Calculations on hexafluoroacetylacetone (enol) adsorbed on clean W(110) surface (1.13 nm² supercell, gas pressure 10 Pa) with transition-state theory on rev-vdW-DF2//r²SCAN+rVV10 (remark: this method missed its lab check on desorption) yield a lg θ_eq for molecular adsorption at 250 °C, with no reactions considered of 0.0.
With transition-state theory on rev-vdW-DF2//r²SCAN+rVV10, we obtain for dichlorobis(cyclopentadienyl)hafnium adsorbed on methylated amorphous SiO2 (a model of SiOCH), with 2.8 Si-CH3 and 1.4 OH per nm² (1.45 nm² cell, gas at 10 Pa) (remark: not checked against measurements; one patch of a glass that a learned potential made; the slab may have a lower form) a lg θ_eq for molecular adsorption at 250 °C, with no reactions considered of -7.4.
Calculations on MoO2Cl2 adsorbed on a full inhibitor layer of methanethiol (bound by MeSH + OH* → CH3S* + H2O; 4.5 per nm²) on amorphous Al2O3 with 7.2 OH per nm² (1.11 nm² cell, gas at 10 Pa) with transition-state theory on rev-vdW-DF2//r²SCAN+rVV10 (remark: not checked against measurements; one patch of a glass that a learned potential made; the slab has a lower form; with estimated vibrations) yield a lg θ_eq for molecular adsorption at 400 °C, with no reactions considered of -6.9.
Calculations on MoOCl4 adsorbed on adsorbate-free amorphous HfO₂ (1.19 nm² supercell, gas pressure 10 Pa) with transition-state theory on ωB97M-V//r²SCAN+rVV10 (remark: not checked against measurements; one patch of a glass that a learned potential made; the adsorbed molecule has a nearly broken bond) yield a lg θ_eq for molecular adsorption at 250 °C, with no reactions considered of 0.0.
Calculations on (dimethylamino)trimethylsilane adsorbed on clean Cu(110) surface (1.08 nm² supercell, gas pressure 10 Pa) with transition-state theory on r²SCAN+rVV10 yield a lg θ_eq for molecular adsorption at 250 °C, with no reactions considered of -1.9.
With transition-state theory on rev-vdW-DF2//r²SCAN+rVV10, we obtain for tricarbonyl(trimethylenemethane)ruthenium adsorbed on a full inhibitor layer of HCOOH (bound by HCOOH → CHO2* + ½ H2; 7.6 per nm²) on clean Ru(0001) surface (1.57 nm² supercell, gas pressure 10 Pa) (remark: not checked against measurements; with estimated vibrations) a lg θ_eq for molecular adsorption at 250 °C, with no reactions considered of -9.7.
With transition-state theory on rev-vdW-DF2//r²SCAN+rVV10, we obtain for bis(cyclopentadienyl)dimethylhafnium adsorbed on (0001) surface of β-Si₃N₄ with 6.0 OH and 6.0 NH groups per square nanometre (1.50 nm² supercell, gas pressure 10 Pa) (remark: not checked against measurements; the slab has a lower form) a lg θ_eq for molecular adsorption at 250 °C, with no reactions considered of -9.1.
With transition-state theory on rev-vdW-DF2//r²SCAN+rVV10, we obtain for MoOCl4 adsorbed on a full inhibitor layer of aniline (bound by aniline → C6H6N* + ½ H2; 4.5 per nm²) on clean (100) surface of TiN (1.78 nm² supercell, gas pressure 10 Pa) (remark: not checked against measurements; its electronic state is in doubt; the adsorbed precursor is ionized, so this holds only at about one per cell; with estimated vibrations) a lg θ_eq for molecular adsorption at 400 °C, with no reactions considered of -5.1.
With transition-state theory on optB88-vdW//r²SCAN+rVV10, we obtain for (ethylcyclopentadienyl)(pyrrolyl)ruthenium adsorbed on amorphous Ta2O5 with 4.7 OH per nm² (1.27 nm² cell, gas at 10 Pa) (remark: not checked against measurements; one patch of a glass that a learned potential made; the slab has a lower form) a lg θ_eq for molecular adsorption at 250 °C, with no reactions considered of 0.0.